DFT results

We ran HSEsol on lead zirconium oxide (P4mm) and found that its calculated band gap is 3.10 eV.
We ran HSE06@PBE on ordered Ge0.25Si0.75O2 (C2) and found that its calculated band gap is 6.55 eV.
When PtPdSn2 (P-3m1) is calculated with PBEsol+SOC, the calculated band gap is 0.00 eV.
When Pb2Si3C5 (P3m1) (using the Sn2Si3C5 cell parameters) is calculated with HSE06 hybrid DFT, the calculated band gap is 1.21 eV.
We ran GGA-PBEsol on BaEuNi4P4 (C2/m) and found that its calculated band gap is 0.00 eV.
When WMo (Ama2) (+2.4% biaxial strain in the (010) plane) is calculated with GGA-PBEsol, the calculated band gap is 0.00 eV.
We ran r2SCAN meta-GGA on a 2D form of SnMgO2 and found that its calculated band gap is 2.59 eV.
We ran LAK on PbSiCl6 (C2) (+2.4% uniaxial strain along [100]) and found that its calculated band gap is 4.10 eV.
When Pd3NiGe2Si2 (Pm) is calculated with GGA-PBE, the calculated band gap is 0.00 eV.
We ran HSE06@PBE on GeSi2N4 (P21/m) (+1% uniaxial strain parallel to [010]) and found that its calculated band gap is 5.11 eV.
We ran DFT-LDA on PbSiSe3 (R3m) and found that its calculated band gap is 0.00 eV.
When In2Ga3ScN6 (P3m1) is calculated with RPBE, the calculated band gap is 0.87 eV.